Simulation summary

Within HSE06, Au3 K1 Na2 P2 [R-3m] (+4.5% shear strain between [1-100] and [0001]) is found to have a lowest zone-center optical phonon frequency (negative if imaginary) of 32.03 cm⁻¹. Cl2 Cu1 Rb1 [P4/nmm] was studied in HSE06, where its lowest zone-center optical phonon frequency (negative if imaginary) equals 17.00 cm⁻¹. Within r2SCAN+D3(BJ), ordered In0.5Ga0.5Se [R3m] is found to have a lowest zone-center optical phonon frequency (negative if imaginary) of 17.82 cm⁻¹. Nb3 Pd2 [I4/mmm] (-1.5% biaxial strain in the (001) plane) was studied in PBEsol, where its calculated electronic band gap equals 0.0 eV.